## silver sulfide (Ag₂S) [Cmcm, #63]
r2SCAN meta-GGA results
volumetric mass density: 6.73 g/cm^3
formation energy ΔEcp relative to the most competing phases: -46 meV atom⁻¹
cohesive energy Ec: 3.01 eV atom⁻¹
lab value: Ag2S (P21/c): cohesive energy = 3.03 eV per atom (heats of formation); Ag2S (acanthite, P21/c): density = 7.2 g/cm³ (printed as specific gravity)

## ScZr₂Bi [Cmcm, #63]
r2SCAN meta-GGA results
volumetric mass density: 7.43 g/cm^3
formation energy ΔEcp relative to the most competing phases: -25 meV atom⁻¹
cohesive energy Ec: 4.88 eV atom⁻¹
DOS at EF: 0.92 per eV per atom

## Li4Co3Sn3Sb2O16 [Cm]
r2SCAN+U results
volumetric mass density: 5.63 g/cm^3
formation energy ΔEcp relative to the most competing phases: 31 meV atom⁻¹

## Rh₂Cu₃ [R3̄m, #166]
r2SCAN+rVV10 results
volumetric mass density: 10.60 g/cm^3
formation energy ΔEcp relative to the most competing phases: 49 meV atom⁻¹
cohesive energy Ec: 4.76 eV atom⁻¹
DOS at EF: 0.81 per eV per atom